Computed values

tetragonal Ba2Au3In4Sn (P-4m2, #115) by r2SCAN => nearest neighbours (Au–In) 2.74 Å, nearest neighbours (In–Sn) 2.91 Å, nearest neighbours (Ba–In) 3.65 Å